Simulation summary

## LiBF4 (P3121)
DFT (r2SCAN) results
average on-site force constant of Li: 76 N/m
average on-site force constant of B: 608 N/m
average on-site force constant of F: 229 N/m